Task: estimate the LDA on PBEsol geometries result for amorphous Ru$_{50}$W$_{50}$ (a-Ru$_{50}$W$_{50}$) (liquid-quenched) (remark: a learned potential made the glass).
Answer: density of states at the Fermi level 0.84 states/(eV atom)

Task: estimate the PBEsol on rescaled r2SCAN geometries result for cleavage along a (10$\bar{1}$0) plane doped with Si at N sites in aluminum nitride [P6$_{3}$mc, no. 186] (hexagonal wurtzite, silicon sheet concentration 1.62 atoms per nm² or 1 for every 4 primitive 2D cells, uncharged cell, split between atomic planes spaced 1.79 Å, each surface exposing both Al and N) (remark: not checked against measurements; may depend on the slab's thickness).
Answer: change in the relaxed work of separation per Si atom (its segregation energy from the crystal to the new surface, negative if it embrittles) -4.76 eV, relative change in the relaxed work of separation (from the pure crystal's) -26.2 % and relaxed work of separation (both faces together) 3.46 J/m²

Q: What does r2SCAN+rVV10//rev-vdW-DF2 give for CH3CHCHC adsorbed on Al/Cu-terminated θ-CuAl2(101) (remark: the same calculation in rev-vdW-DF2 missed its lab check)?
A: The formation energy (against CH4(g) and H2(g)) is 4.71 eV.

Task: estimate the HISS + one-dimensional multiphonon theory with HSE06 coupling result for F on O's site in wurtzite BeO [P63mc] (net spin 0 μB at charge +1 and 1 μB at charge 0) (remark: one charge is never the lowest (negative U); the carrier changes its orbital on the way; from an extrapolated curve; other routes probably dominate; near or past the s-wave limit, so it only shows fast capture; such values missed their lab check badly, and real capture can be far faster).
Answer: direct multiphonon capture cross-section at 300 K (electron capture at charge +1) 6.6e-13 cm²

Task: estimate the HSE06-D3(BJ)//r2SCAN+rVV10 result for the etch step *ZrF2 + HCl(g) → *ZrF2-Cl + H (on 1 O) (HCl splitting its H-Cl bond) on fluorinated monoclinic ZrO2(001), with 7.5 bridging F per nm² (A$_{cell}$ = 1.07 nm²) (remark: not checked against measurements).
Answer: reaction energy (from the separated reactants to the product) -1.32 eV

Task: estimate the PBEsol ΔSCF on r2SCAN+rVV10 geometries result for a surface Ir atom (bonded to 9 Ir, and to N of the adsorbate; 1.2 Å below the adsorbate-free surface's top heavy atom) beside intact adsorbed NH on Ir(111), with a quarter layer of O in fcc hollows (2×2) (coverage 0.98 per nm²).
Answer: core-level Ir 4f7/2 binding energy (from the Fermi level, calibrated to one measured line) 60.51 eV and core-level Ir 4f7/2 binding-energy shift (relative to the substrate's own line) -0.30 eV

Q: What does optB86b-vdW give for a parallel bilayer of Bi2SeTe2 in AbCaB BcAbC stacking (stacking listed bottom to top, anions in uppercase) (remark: not checked against measurements; sensitive to the choice of valence shells)?
A: The energy relative to AbCaB CaBcA stacking is 141.79 meV per unit cell and the interlayer spacing between the facing atomic planes is 3.874 Å.

Task: estimate the r2SCAN+rVV10 result for an O atom (in C4H12NOSi; bonded to H and Si; accepting an H bond from O, donating an H bond to O) of the adsorbed product of the step O-SiH2(NHtBu)* + OH → O-SiH(NHtBu)(OH)* + H (earlier: SiH2(NHtBu)2 binds at O-H and loses NHtBu as tBuNH2) on α-cristobalite SiO$_{2}$(101) surface with 4.9 single silanol groups per nm² (adsorbed at an areal density of 0.61/nm²) (remark: the product may have lower forms).
Answer: bond length O-H 0.98 Å, bond length O-Si 1.64 Å, hydrogen-bond length from H to its acceptor (accepted from O) 1.99 Å, hydrogen-bond length from H to its acceptor (donated to O) 1.82 Å and height above the adsorbate-free surface's top heavy atom 1.3 Å

Task: estimate the GGA-PBEsol result for an isolated Ga adatom on Zn(0001) (remark: the same calculation in r2SCAN+rVV10 missed its lab check on barriers).
Answer: hopping diffusion barrier in the easiest direction 0.016 eV

Task: estimate the r2SCAN on r2SCAN+rVV10 geometries result for a surface F atom (bonded to Si of the adsorbate; level with the adsorbate-free surface's top heavy atom) beside reacted SiH3(NiPr2) (split into C6H16FNSi (with F from the slab, with no bond to the surface) and H (on Si)) on Si(100)-(2×1), with one F on each dimer atom (coverage 0.85 per nm²) (remark: other products may be lower).
Answer: Bader charge of F (ground state) -0.88 e and Bader charge of F (with the core hole, counting its charge) -0.06 e

Q: What does r²SCAN give for an O atom (neighbours Ga at 1.82 Å (which has 4 O), Ga at 1.85 Å (4 O), Zn at 2.16 Å (3 O); 2.55 Å from the defect) at an O vacancy holding one H (charge -1; as H on metal; the missing O was bonded to 4 Zn; nearest metals Zn at 1.6 Å, Zn at 1.8 Å, Zn at 1.8 Å, Zn at 2.3 Å and Zn at 3.1 Å) in amorphous In-Ga-Zn oxide (In:Ga:Zn = 1:3:6) (remark: such values missed their lab check; a learned potential made the glass; metals trap two of the electrons, and in HSE06 such forms are almost never as stable as charge +1)?
A: The quadrupole coupling C_Q of ¹⁷O is 5.09 MHz and the field-gradient asymmetry η is 0.34.

Task: estimate the HSE06 on r2SCAN geometries result for a Zn atom (neighbours O at 1.94 and 2.02 Å; H at 1.58 Å; nearest metal Ga at 2.72 Å; 1.58 Å from the defect) at an O vacancy with one H 2.3 Å away (charge 0; as H on metal; the missing O was bonded to 1 Ga and 2 Zn; the metals nearest to the vacant site are Ga at 1.6 Å, Zn at 2.0 Å, Zn at 2.7 Å, Ga at 3.0 Å and Ga at 3.7 Å) in amorphous InGaZnO4 of low density (5.53 g/cm³) (remark: a learned potential made the glass; the structure isn't a minimum in HSE06; it may ionize in a larger cell; this form is never the stable one in HSE06).
Answer: net s spin on the atom (in its PAW sphere) -0.001 electrons, net p spin on the atom (in its PAW sphere) 0.044 electrons and net d spin on the atom (in its PAW sphere) 0.022 electrons

Task: estimate the optB88-vdW on rev-vdW-DF2 geometries result for an ordered monolayer of the phosphonic acid C12H27O3P (R-PO(OH)2 → RPO3H* + ½ H2, R = dodecyl) on bare Ni(111) (remark: this kind of calculation missed its lab check).
Answer: packing density with the lowest energy per molecule (out of 3.21, 3.85 and 4.81) 4.81 molecules/nm²

Task: estimate the transition-state theory on r2SCAN+rVV10 with PBEsol's prefactor result for a single Zn adatom at a B step (with a triangular microfacet) of Ru(0001) (remark: this method missed its lab check on barriers; the program warned about an electronic state; the slab's magnetism may be an artefact).
Answer: rate per path of descending the step by a hop (25 °C) 34000 s⁻¹, rate per path of descending the step by a hop (100 °C) 1.3e+06 s⁻¹, rate per path of descending the step by a hop (250 °C) 8.3e+07 s⁻¹ and rate per path of descending the step by a hop (400 °C) 8.3e+08 s⁻¹

Task: estimate the DD-PBE0 on r2SCAN geometries result for an isolated Mo atom dissolved in bond-switching-generated amorphous SiO$_{2}$ of standard density (in charge state 0, mean value across supercells) (remark: not checked against measurements; the glass is a bond-switching model).
Answer: barrier to migrate 10 Å from its lowest site 2.36 eV

Task: estimate the PBEsol on rescaled r2SCAN geometries result for an extra S atom in amorphous TiSi (mean over cells, most stable site half filled in equilibrium with ideal triplet S2 gas) (remark: not checked against measurements; a site's energy may be too low, if the glass itself settled; a most stable site has a host atom moved to another place, and a lower one may have been missed; a learned potential made the glass).
Answer: log10 of the gas pressure in bar (25 °C) -77.9, log10 of the gas pressure in bar (100 °C) -60.2 and log10 of the gas pressure in bar (400 °C) -29.0